amorphous Ru36Mo54N10 (a-Ru36Mo54N10), melt-and-quench method; PBEsol (remark: a learned potential made the glass); minimum N–N interatomic distance: 2.55 Å; d_min(N–Ru): 1.97 Å; d_min(N–Mo): 1.96 Å; minimum Ru–Ru interatomic distance: 2.42 Å; d_min(Ru–Mo): 2.33 Å; minimum Mo–Mo interatomic distance: 2.38 Å